Computed values

r²SCAN gives Cd2SnS2Se (space group P3m1) a lowest zone-center optical phonon frequency (negative if imaginary) of 57.30 cm-1.
N12 gives Cd2HgSSe2 (space group P3m1) a lowest zone-center optical phonon frequency (negative if imaginary) of 25.86 cm-1.
DFT-LDA gives cubic perovskite BaRuO3 (space group Pm-3m) a lowest zone-center optical phonon frequency (negative if imaginary) of 148.1 cm-1.
PET-OMat-S (machine-learned potential) predicts that Cd3HgTl4Cl4 (space group I-42m) ((001) in-plane biaxial strain of +2.4%, no out-of-plane cell relaxation) has a lowest zone-center optical phonon frequency (negative if imaginary) of -70.03 cm-1.
r²SCAN predicts that SrLa2Se2F4 (space group I4/mmm) has a lowest zone-center optical phonon frequency (negative if imaginary) of 67.29 cm-1, a ⟨ε∞⟩ of 4.605 and a polarization-averaged long-wavelength refractive index of 2.146.
MACE-MPA-0 (machine-learned potential) predicts that YCo2Sn (space group Fm-3m) has a lowest zone-center optical phonon frequency (negative if imaginary) of 140.4 cm-1.
MACE-MPA-0 (machine-learned potential) gives Ga2AlBSb4 (space group P3m1) (+1% (0001) biaxial strain) a lowest zone-center optical phonon frequency (negative if imaginary) of 39.30 cm-1.
PET-OMAD-S (machine-learned potential) predicts that TlBiSTe (space group R3m) (lattice fixed to that of KBiSTe) has a lowest zone-center optical phonon frequency (negative if imaginary) of 38.43 cm-1.
r²SCAN predicts that BaCu2GeSe4 (space group I222) (+1.5% (001) biaxial strain) has a lowest zone-center optical phonon frequency (negative if imaginary) of 11.38 cm-1.
r²SCAN predicts that InMnGaF6 (space group P312) (-3% (0001) biaxial strain) has a lowest zone-center optical phonon frequency (negative if imaginary) of 47.21 cm-1.
GGA-PBEsol predicts that Mg6HgSe3Te4 (space group R3m) has a lowest zone-center optical phonon frequency (negative if imaginary) of 15.56 cm-1.
HSE predicts that Ta2NiPdAl2 (space group C2/m) has a lowest zone-center optical phonon frequency (negative if imaginary) of 83.36 cm-1.
SevenNet-l3i5 (machine-learned potential) predicts that VFeCoGa (space group F-43m) has a lowest zone-center optical phonon frequency (negative if imaginary) of 124.9 cm-1.
PET-OMat-S (machine-learned potential) predicts that LuCoIrGe2 (space group I-4m2) (lattice fixed to that of LaCoIrGe2) has a lowest zone-center optical phonon frequency (negative if imaginary) of 56.67 cm-1.
r2SCAN+D3(BJ) predicts that 2H-tungsten diselenide ((0001) in-plane biaxial strain of +2.25%, no out-of-plane cell relaxation) has a lowest zone-center optical phonon frequency (negative if imaginary) of 20.25 cm-1.
GGA-PBEsol predicts that magnesium orthovanadate (space group Cmce) (+1% (001) biaxial strain) has a lowest zone-center optical phonon frequency (negative if imaginary) of 137.0 cm-1, a ⟨ε∞⟩ of 3.783 and a polarization-averaged long-wavelength refractive index of 1.945.
r²SCAN gives In4GaAsSb4 (space group Imm2) a lowest zone-center optical phonon frequency (negative if imaginary) of 36.34 cm-1, a κl,avg (300 K) of 10.59 W/(m·K) and a direction-averaged lattice contribution to the thermal conductivity at 300 K with every element isotopically pure of 10.64 W/(m·K).
GGA-PBEsol predicts that LaSc2In (space group P4/mmm) (lattice fixed to that of LaY2In) has a lowest zone-center optical phonon frequency (negative if imaginary) of 72.77 cm-1.
HSE gives Ta2Nb2GeSi (space group P4mm) a lowest zone-center optical phonon frequency (negative if imaginary) of 71.85 cm-1.
r²SCAN predicts that gallium antimonate (space group F-43m) has a lowest zone-center optical phonon frequency (negative if imaginary) of -127.3 cm-1, a ⟨ε∞⟩ of 2.347, a polarization-averaged long-wavelength refractive index of 1.532 and a birefringence Δn (ne − no) of 0.000.
r²SCAN predicts that RaAlInTe4 (space group I222) has a lowest zone-center optical phonon frequency (negative if imaginary) of 24.75 cm-1.
GGA-PBEsol gives InNbCu4 (space group F-43m) a lowest zone-center optical phonon frequency (negative if imaginary) of 90.29 cm-1.
r²SCAN predicts that Co3IrGeSi3 (space group R3) has a lowest zone-center optical phonon frequency (negative if imaginary) of 133.7 cm-1.
GFN1-xTB (tight binding) gives MoSSe (space group Cm) (+1.5% (100) biaxial strain) (remark: doubtful: it relaxed to a cell whose proportions differ from the given one's by over 8%) a lowest zone-center optical phonon frequency (negative if imaginary) of 91.61 cm-1.
SevenNet-0 (machine-learned potential) gives Pd3Cu5 (space group Cmmm) (+0.8% uniaxial deformation along [001]) a lowest zone-center optical phonon frequency (negative if imaginary) of 63.30 cm-1.
r²SCAN gives CuZr2 (space group C2/m) (at 2.5 GPa) a lowest zone-center optical phonon frequency (negative if imaginary) of 97.93 cm-1.
GGA-PBEsol gives MgSn2O5 (space group Cmcm) a lowest zone-center optical phonon frequency (negative if imaginary) of 86.75 cm-1, a ⟨ε∞⟩ of 3.901 and a polarization-averaged long-wavelength refractive index of 1.975.
GGA-PBEsol gives TiMoC (space group Pmn2_1) a lowest zone-center optical phonon frequency (negative if imaginary) of 172.2 cm-1.
r²SCAN gives Nb2Se5 (space group C2/m) (remark: doubtful: it relaxed to a cell whose proportions differ from the given one's by over 8%) a lowest zone-center optical phonon frequency (negative if imaginary) of 17.83 cm-1.
DFT-LDA predicts that Heusler Co2MnSb (space group Fm-3m) (3 GPa) has a lowest zone-center optical phonon frequency (negative if imaginary) of 196.3 cm-1.
r²SCAN gives Ag2Cu3Al2 (space group C2/m) (-2% uniaxial deformation along [001]) a lowest zone-center optical phonon frequency (negative if imaginary) of 80.26 cm-1.
GGA-PBEsol gives K2InTlI6 (space group R3) a lowest zone-center optical phonon frequency (negative if imaginary) of 27.03 cm-1, a ⟨ε∞⟩ of 4.907 and a polarization-averaged long-wavelength refractive index of 2.215.